Simulation summary

Sb_3 cluster on low-cristobalite SiO2(101) with 4.9 single silanol groups per square nanometre, unreacted with the surface; rev-vdW-DF2 (remark: the same calculation in r2SCAN+rVV10 missed its lab check; the flat form isn't level); energy of the heaped or upright form less the flat-lying form: 0.08 eV
O-site vacancy in a low-density amorphous InGaZnO4 model (5.24 g/cm³), number of atoms: 168, sample index: 8; HSE06 + transition-state theory with r2SCAN prefactors (remark: a learned potential made the glass; not checked against measurements); log10 of the defect diffusivity in cm²/s, charge +2, 100 °C: -24.1; log10 of the defect diffusivity in cm²/s, charge +2, 200 °C: -19.3; log10 of the defect diffusivity in cm²/s, charge +2, 300 °C: -16.1; log10 of the defect diffusivity in cm²/s, charge +2, 400 °C: -13.9
elemental silicon, nitrogen at an interstitial site paired with nitrogen at an interstitial site (N_i–N_i), charge 0, C2h symmetry, local vibrational mode: the 7th highest of 8, mostly of atoms other than the defect's N and N; r²SCAN; fraction of the mode's kinetic energy on a Si atom 1.73 Å from the defect's N atom (largest fraction among 4 such atoms): 0.25; kinetic energy fraction of the mode localized on the 2nd largest contributor of the 4 Si neighbors at 1.73 Å from the defect N: 0.24; fraction of the mode's kinetic energy on a nearby Si atom (largest contribution among 4 such atoms): 0.09; normalized kinetic energy distribution (KED) weight of the Si atom contributing 2nd most to the mode out of 4 nearby: 0.09; fraction of the mode's kinetic energy on a nearby Si atom (3rd largest contribution among 4 such atoms): 0.06; modal KE fraction (nearby Si, 4th highest value of 4): 0.06
amorphous HfO2 with 6.7 OH per nm², tetrakis(dimethylamido)hafnium adsorbed on a full inhibitor layer of trimethoxy(propyl)silane (bound by Si(nPr)(OMe)3 + H* → SiC5H13O2* + CH4O; 2.5 per nm²), 1.19 nm² cell, gas at 10 Pa; transition-state theory on r2SCAN+rVV10 (remark: not checked against measurements; one patch of a glass that a learned potential made; with estimated vibrations); log10 θ_eq of the intact molecule at 250 °C, neglecting reactions: -9.4
reaction RuCp2* → Ru(Cp)* + (Cp)* on Ru(10-11); r2SCAN+rVV10//rev-vdW-DF2 (remark: this method puts whole depositions too far uphill); Δ_rE for separately adsorbed species: -3.21 eV